Computed values

Within phonons at Γ and the response to a field (r2SCAN), ZrCuSiAs-type LaZnAsO (P4/nmm) is found to have a relative permittivity ε_r (static, AMSET input) of 24.1 and an effective POP energy of 34 meV.

AgInAl4Te8 (C2) was studied in r²SCAN, where its calculated energy band gap equals 0.82 eV.

Within r²SCAN, Ba3Ca (P63/mmc) (remark: the magnetic order is undecided) is found to have a maximum local moment m_max of 0.04 Bohr magnetons, a magnetization of 0.01 T and a spin polarization ratio at the Fermi energy (absolute value) of 15 %.

The (211) surface plane of ordered AlSb₀.₅As₀.₅ (I-42d) was studied in r²SCAN, where its specific surface energy equals 0.82 J/m2.

The (001) surface plane of SrBiSe₂F (P2₁/m) was studied in r2SCAN+rVV10, where its specific surface energy equals 0.27 J/m2.

Within r²SCAN, the calcium zirconium antimonide CaZrSb (P4/nmm) is found to have a net magnetization of 0.00 μ_B/atom.

ScAlCO (P6₃mc) was studied in r²SCAN, where its lattice contribution to the thermal conductivity at 300 K, maximized over direction (Boltzmann equation, r2SCAN functional) equals 27.72 W/mK.

Within HSE, Cd₅OS₄ (I-4m2) is found to have a calculated smallest direct gap of 1.74 eV.

Within r²SCAN, Ca3Pd2Ga2 (Pbcm) is found to have a spectral bandwidth of optical hyperbolicity of 0.00 eV, a C* (CIE L*C*h) of 6, a L* of 84, a CIELAB red–green component of -2, a b* of 6 and a minimum plasma energy over polarizations of 1.48 eV.

Within r²SCAN, the thallium mercury tin telluride Tl₂HgSnTe₄ (I-42m) is found to have a bulk modulus K of 23 GPa.

Within Boltzmann equation in r2SCAN, Y₂CTe (P6₃/mmc) (remark: without scattering by electrons; metallic, and in good metals electrons carry most of the heat; the lattice part leaves out scattering by electrons, so may be too high) is found to have a κ_L,max/κ_L,min at 300 K (r2SCAN, BTE) of 1.14, a lattice contribution to the thermal conductivity along the least conducting axis at 300 K, calculated by solving the BTE with the r²SCAN functional of 5.31 W/mK and an average lattice thermal conductivity at 300 K (r2SCAN) of 5.55 W/mK.

Within r²SCAN, the yttrium platinum germanide YPtGe₂ (Immm) is found to have a cell volume per atom of 19.3 A^3/atom.

Nd₂Mg intermetallic (Cmcm) was studied in r²SCAN (remark: 4f levels left out), where its calculated energy band gap equals 0.00 eV.

Within r²SCAN, ScCuGa₅ intermetallic (P4/mmm) is found to have a phonon-limited resistivity at 300 K along the most conductive direction (r2SCAN) of 15.76 μΩ cm.

Zr₈C₄O₃ (C2/m) was studied in r²SCAN, where its cell volume per atom equals 13.4 A^3/atom.

Within r²SCAN, InB3O6 (C2) is found to have a ρ of 3.37 g/cc, a ΔE vs. competing phases of 43 meV/atom and a cohesive energy of 6.17 eV per atom.

Within r2SCANh, RbBa2Ta3O10 (P4/mmm) (remark: without LO-TO splitting) is found to have a highest Γ-point phonon frequency of 967 cm^-1.

Within r²SCAN, the (101) surface plane of silver zinc aluminum oxide AgZn₂AlO₄ (I-42m) is found to have an ionization potential of 5.81 eV.

CaGaON (Pca2₁) (temperature: 300) was studied in HSE, where its lattice thermal conductivity (LTC) along the highest-LTC direction, HSE06-BTE, 300 K equals 10.64 W/mK, its mean lattice contribution to the thermal conductivity at 300 K with all elements monoisotopic (Boltzmann equation, HSE06) equals 9.04 W/mK, its fractional four-phonon scattering rate Γ_4/Γ_tot of heat-carrying phonons at 300 K from the HSE06 Boltzmann transport equation (BTE) equals 9.4 %, its Λ_50 at 300 K (phonon BTE, HSE06) equals 14.8 nm, its 300 K lattice thermal conductivity (LTC) along a from the Peierls–Boltzmann equation using HSE06 equals 9.00 W/mK and its phononic thermal conductivity κ_ph parallel to the crystallographic b axis at 300 K from the BTE at the HSE06 level equals 7.15 W/mK.

Within r²SCAN, the calcium aluminum arsenide Ca₃AlAs₃ (Pnma) is found to have a κ_ph,a (300 K, r2SCAN BTE) of 1.79 W/mK, a κ_ph(300 K) parallel to b from the Peierls–Boltzmann equation at the r²SCAN level of 3.71 W/mK, a lattice thermal conductivity along [001] at 300 K obtained by solving the BTE with r2SCAN force constants of 1.52 W/mK, a phonon mean free path at which the normalized cumulative κ_L reaches 0.5 (BTE with r2SCAN, T = 300 K) of 16.4 nm, a direction-averaged phonon thermal conductivity of the isotopically pure crystal at 300 K from the Boltzmann transport equation with r2SCAN of 2.36 W/mK and a four-phonon (4ph) share of scattering among the phonons responsible for heat transport at 300 K from the Peierls–Boltzmann equation in r2SCAN of 6.6 %.

Within r2SCAN+rVV10, MgRhBi intermetallic (Pnma) is found to have a ρ of 8.95 g/cc, a cohesive energy of 3.63 eV per atom and a density of states at the Fermi energy of 0.52 per eV per atom.

Sc₃Mg₄Al intermetallic (Immm) was studied in r²SCAN, where its cell volume per atom equals 21.9 A^3/atom.

Within r²SCAN, the (100) surface plane of bismuth scandium oxide BiScO₄ (P2/c) is found to have a specific surface energy of 1.08 J/m2.

Within r²SCAN, CdTeI (C2/m) (carriers: holes, per-atom: 0.05) is found to have a r2SCAN-calculated critical temperature for superconductivity at a hole doping level of 0.05 per atom of 0.0 K, a superconducting critical temperature T_c at a hole doping of 0.05 per atom (anisotropic theory, r2SCAN) of 0.0 K, an electron-phonon coupling strength calculated with r2SCAN at a hole concentration of 0.05 per atom of 0.23 and a r2SCAN logarithmically averaged phonon energy ħω_log at a doping of 0.05 holes per atom of 3.3 meV.

Within r2SCAN+rVV10, Sr2Sc2Sn2O (I4/mmm) is found to have a cell volume per atom of 24.9 A^3/atom.

the potassium neodymium oxide KNdO₂ (R-3m) was studied in r2SCANh, of the electrons alone, at long wavelengths, where its birefringence equals 0.172 and its n equals 1.835.

2H delafossite AuAlO₂ was studied in Boltzmann equation in r2SCAN, where its wave-like tunneling fraction of the lattice thermal conductivity at 300 K from the Boltzmann transport equation with r2SCAN equals 0.57 %, its κ_L,max/κ_L,min at 300 K (r2SCAN, BTE) equals 1.11, its lattice contribution to the thermal conductivity along the least conducting axis at 300 K, calculated by solving the BTE with the r²SCAN functional equals 35.78 W/mK, its mean relative spectral width of the phonon modes at 300 K from Boltzmann transport theory at the r²SCAN level equals 0.79 % and its average lattice thermal conductivity at 300 K (r2SCAN) equals 38.5 W/mK.

Cd₃Te₂Se (Imm2) (temperature: 300) was studied in r2SCAN+rVV10, where its lattice thermal conductivity along [001] at 300 K obtained by solving the BTE with r2SCAN force constants equals 3.96 W/mK.

LaAg₄Ga₂ intermetallic (Cmmm) was studied in GGA-PBEsol, where its ρ equals 8.70 g/cc, its ΔE vs. competing phases equals 14 meV/atom and its density of states at the Fermi energy equals 0.50 per eV per atom.

Fe5Si (P-3m1) was studied in r²SCAN, where its bulk modulus K equals 177 GPa.

the lutetium scandium oxide LuScO₃ (P6₃cm) was studied in r²SCAN, where its lattice contribution to the thermal conductivity at 300 K, maximized over direction (Boltzmann equation, r2SCAN functional) equals 9.50 W/mK and its κ_L(isotopically pure)/κ_L(natural) − 1 (r2SCAN, 300 K) equals 0.47 %.

Within Meep, on PBEsol, MgZr₈ intermetallic (I4/mmm) (gap: HSE06) is found to have a mask's best-focus shift between two pitches of 16.0 nm and a dense-line contrast of the mask of 93.1 %.